Calculated properties

Formula; Space group; System; Theory; Result
YP3O9; P21/m; (001) surface, ending in YO over O and 2 O, from the bulk band edges; DFT (r2SCAN); ionization potential 7.26 eV
(013)-oriented TaRh2 surface; Pnma; top layer TaRh2, then TaRh2; DFT (r2SCAN); surface energy 2.40 J/m2